formula & space group & case & functional & remark & result \\
\hline
lanthanum yttrium silver oxide La$_3$YAg$_4$O$_4$ & I4mm, No. 107 & - & r2SCAN & - & density of states within about 0.4 eV of the Fermi level 0.210 states/eV per atom; energy of mixing from LaAgO and YAgO in the P4/nmm structure 5.284 meV/atom \\
Ta3Mo3C4N2 & P2 & - & r2SCAN & - & density of states within about 0.4 eV of the Fermi level 0.333 states/eV per atom; shear modulus (Hill average) 224.6 GPa; Young's modulus (Hill average) 554.1 GPa; energy of mixing from TaMoN2 and TaMoC2 in the Pmm2 structure -118.5 meV/atom; Poisson's ratio (Hill average) 0.234; longitudinal speed of sound in a polycrystal 7.421 km/s \\
intermetallic TaW$_2$Mo & Immm, No. 71 & neutral W antisite on the Ta site (WTa), 36-atom supercell & PBEsol & - & density of states within about 0.4 eV of the Fermi level 0.431 states/eV per atom \\
intermetallic NbV$_2$ & P6$_3$/mmc, No. 194 & - & r2SCAN+SOC & - & density of states within about 0.4 eV of the Fermi level 1.006 states/eV per atom \\
intermetallic Sr$_3$Ag$_8$In$_3$ & C2/m, No. 12 & - & HSE06 & - & density of states within about 0.4 eV of the Fermi level 0.396 states/eV per atom \\
intermetallic Mo$_5$Al & C2/m, No. 12 & - & OFR2 & - & density of states within about 0.4 eV of the Fermi level 0.616 states/eV per atom \\
A-site-ordered perovskite YFe$_4$Cu$_3$O$_{12}$ & - & neutral missing Cu atom (VCu), 40-atom supercell & r2SCAN+rVV10 & doubtful & density of states within about 0.4 eV of the Fermi level 0.227 states/eV per atom; spin polarisation near the Fermi level 12.29 %; net spin moment of the cell 26.57 μB; largest spin moment on one atom 3.204 μB \\
NpB$_2$C & R$\bar{3}$m, No. 166 & neutral C antisite on the B site (CB), 24-atom supercell & LDA & - & density of states within about 0.4 eV of the Fermi level 1.332 states/eV per atom; spin polarisation near the Fermi level 66.14 %; net spin moment of the cell 18.34 μB; largest spin moment on one atom 2.772 μB \\
Ti$_3$Cr$_3$CN$_5$ & P3m1, No. 156 & B replacing N (BN) (site 1 of 5), on 1 of 20 sublattice sites & r2SCAN & not the ground state & density of states within about 0.4 eV of the Fermi level 0.355 states/eV per atom; spin polarisation near the Fermi level 38.07 %; largest spin moment on one atom 2.598 μB \\
iron aluminum silicide Fe$_{14}$AlSi & P4/mmm, No. 123 & - & r2SCAN & - & density of states within about 0.4 eV of the Fermi level 0.581 states/eV per atom; spin polarisation near the Fermi level -38.96 %; largest spin moment on one atom 2.800 μB \\
intermetallic Mg$_3$La$_3$Ir$_2$Au & P31m, No. 157 & neutral native Mg interstitial ($\mathrm{Mg_{i}}$), 27-atom supercell & rVV10 & - & density of states within about 0.4 eV of the Fermi level 0.632 states/eV per atom \\
hafnium niobium nitride Hf$_4$NbN$_4$ & I4/m, No. 87 & neutral native N interstitial ($\mathrm{N_{i}}$), 36-atom supercell & r2SCAN+SOC & - & density of states within about 0.4 eV of the Fermi level 0.291 states/eV per atom \\